Simulation summary

| crystal | theory | separation work [J/m²] | shortest nearest-neighbor distance across the interface [Å] | interface dipole [eV] |
|---|---|---|---|---|
| P4/nmm PbClF(001) on P4mm PbTiO3(100) | r2SCAN+rVV10 | 0.66 | 2.64 | -0.46 |